Calculated properties

cyclic surface species [C(C(CH3)2)CHCHC(CH3)CHCH] on Ru(0001) by rev-vdW-DF2 → adsorbate net charge from Bader charge analysis -0.46 e, adsorbate-induced work function change, one adsorbate per 1.59 nm² -0.92 eV, maximum harmonic vibrational wavenumber of the adsorbate 3076 cm-1
W(NtBu)2(NMe2)2 adsorbed on dried amorphous SiO2, with strained, exposed Si and 1.4 free OH per nm², coverage 0.34 per nm², intact by r2SCAN+rVV10 (remark: one small patch, and a learned potential made the glass; the surface is metastable, as it has a lower form) → Q_Bader(adsorbate), net 0.02 e, ΔE_vac on adsorption -0.92 eV
atomic H on H-precovered Mo(110) (4.6 H/nm²), 1.75 nm² cell by rev-vdW-DF2 → adsorbate net charge from Bader charge analysis -0.45 e, work function change upon adsorption, ΔΦ 0.00 eV, maximum harmonic vibrational wavenumber of the adsorbate 1161 cm-1
Ir(CH3C(O)CC(CH3)O)(CO)2 adsorbed on the Ir(111) surface by rev-vdW-DF2 → adsorbate net charge from Bader charge analysis -0.47 e, adsorbate-induced work function change, one adsorbate per 1.61 nm² -0.51 eV, maximum harmonic vibrational wavenumber of the adsorbate 3060 cm-1
SiH3(NiPr2) on clean Rh(111), coverage 1.01 per nm², intact by r2SCAN+rVV10 (remark: at best metastable, as a reacted form is lower in r2SCAN+rVV10) → Q_Bader(adsorbate), net 0.01 e, adsorption-induced work function change -0.53 eV
TiI4 adsorbed on hydroxylated monoclinic HfO2(-111) with 2.3 × 10¹⁴ terminal and 2.3 × 10¹⁴ bridging OH per cm², coverage 0.76 per nm², intact by r2SCAN+rVV10 (remark: a bond of the surface opens) → Q_Bader(adsorbate), net -0.21 e, ΔE_vac on adsorption 0.41 eV